Calculated properties

Formula; Symmetry; Case; Functional; Remark; Result
Ge1 Nd2 S1; #15; neutral point defect V(S), S-rich growth conditions; r2SCAN+rVV10; -; formation energy 5.22 eV
Ca1 La4 N2 O14 Th1; #2; -; DFT-r2SCAN; -; net spin moment 0.00 μB per atom
Zr6Ga2C3Bi2; P-3m1; -; r2SCAN+rVV10; -; computed electronic band gap 0.00 eV
Ce1 O8 V2 Zn1; #12; -; DFT-HSE06; -; net spin moment 0.00 μB per atom
As1 Cd1 Rb1; #194; -; DFT-r2SCAN; -; E_f -0.53 eV per atom
Co1 Cu2 Ga1 Sb2; #24; -; r2SCAN+rVV10; -; "shear modulus G 33 GPa; Young modulus 89 GPa"
Ta3Co2Au3; P2/m; -; DFT-r2SCAN; -; bulk elastic modulus 193 GPa
Hf4 La3 O24 Rb1 Sb2 Te2; #147; -; DFT-r2SCAN; -; E_f -2.71 eV per atom
B2 C2 W3; #194; -; DFT-r2SCAN; -; bulk elastic modulus 371 GPa
Cu3 Li1 S2; #224; -; DFT-r2SCAN; -; E_f -0.48 eV per atom
Ni24 Os1 Si7; #221; -; DFT-r2SCAN; -; bulk elastic modulus 242 GPa
Ca2PN3; Cmce; (010) surface; DFT-r2SCAN; -; E_surf 0.89 J m-2
alpha-AgSO4; C2/c; -; DFT-r2SCAN; -; "ρ 4.30 g/cc; energy above the lowest-energy combination of other phases -19 meV atom⁻¹; cohesive energy 3.88 eV per atom"
Co4 Cu3 Mg3 Sb7 Ti4; #146; (41-50) surface, non-spin-polarized; DFT-r2SCAN; may be polar; E_surf 1.42 J m-2
KNa2Te; R3m; -; r2SCAN+rVV10; the magnetic order is undecided; net spin moment 0.21 μB per atom
Bi1 I1 Mn3 O24 Se7; #1; -; DFT-HSE06; -; cell volume per atom 15.7 A^3/atom
MnCo2Sn3; Cmmm; (001) surface; RPBE; -; "H adsorption energy (RPBE) -0.55 eV; DFT-RPBE OH adsorption energy -0.06 eV; RPBE adsorption energy difference ΔE_H − ΔE_OH -0.49 eV"
zinc aluminate spinel; -; -; a search for surface states (r2SCAN); -; "computed total extent of surface states into the band gap 1.15 eV; computed intrusion of filled surface bands into the bulk gap 0.45 eV; computed extension of empty surface states into the gap from the conduction band edge 0.70 eV"
TlBa7V16O40(SeO3)8; Pm; -; DFT-HSE06; -; computed E_g^SOC 2.03 eV
Ge1 La4 Te4; #64; -; r2SCAN+D4; -; computed electronic band gap 0.09 eV
Nb1 O6 V2; #4; -; DFT-r2SCAN; the magnetic order is undecided; "maximum local moment m_max 1.25 μ_B; saturation magnetisation μ_0M_s 0.37 T; absolute spin polarisation at the Fermi level 100 %; ferromagnetic stabilization energy relative to the lowest competing magnetic order 0.0 meV per magnetic atom"
PbHfO3; R3c; (01-15) surface; DFT-r2SCAN; -; E_surf 1.16 J m-2
Cu2 Nd1 O4; #15; (010) surface; DFT-r2SCAN; -; E_surf 1.45 J m-2
Ag15 Cu1 Nb1 O48 Ta15; #1; -; r2SCANh; -; E_f -2.24 eV per atom
MnP-type palladium monogermanide; -; -; DFT-r2SCAN; -; "shear modulus G 52 GPa; Young modulus 138 GPa"
Co4 Ga3 Ni4 O16; #115; (001) surface, slab: large; DFT-r2SCAN; -; "*OH adsorption energy ΔE from r2SCAN 0.53 eV; *OOH adsorption energy ΔE from r2SCAN 3.30 eV; r2SCAN adsorption energy difference (OH minus OOH) -2.77 eV"
Al2 As2 Ga1 Li1 Se2; #115; -; r2SCAN+rVV10; -; cell volume per atom 22.7 A^3/atom
La2Hg5Sn3; Cmmm; (151) surface; DFT-r2SCAN; -; E_surf 0.55 J m-2
Sr15LaAcHf15O48; P1; compare: mixture; RPBE; -; "volume calculated with the RPBE functional 14.59 A^3/atom; formation energy computed using the RPBE functional -3.137 eV per atom"
Cd1 H2 O4 Pt1; #15; -; r2SCAN+rVV10; -; cell volume per atom 10.6 A^3/atom
Ba4 Cu3 Te3; #164; -; DFT-r2SCAN; -; E_f -1.21 eV per atom
Ba25 Cs2 O28 Ti2; #99; compare: mixture; DFT (LDA); -; computed E_g (LDA) 0.00 eV